Computed values

* trigonal WVS₂Se₂ (space group P3m1, #156): PBE+D3(BJ) net magnetization 0.1 μ_B/atom
* rhombohedral Sn₂Ag₃Co₃ (space group R3m, #160): PBE net magnetization 0.5 μ_B/atom
* CoNi3Cu8 (space group Pm-3m), -3.6% biaxial strain in the (110) plane, other dimensions held: PBE net magnetization 0.1 μ_B/atom
* Co7Cu3 (space group P3m1): PBE net magnetization 1.1 μ_B/atom